First-principles data

Task: estimate the DFT (PBEsol) result for the solute Co on the (111) surface of Cu (Fm-3m) (unreconstructed, with the B step (close-packed, with a triangular microfacet), on the vicinal (332) surface with terraces 11.7 Å wide, one Co per 7.6 Å of step, with Co as an adatom on the terrace, in an hcp hollow).
Answer: height above the unrelaxed terrace 1.72 Å and shortest Co-Cu distance 2.31 Å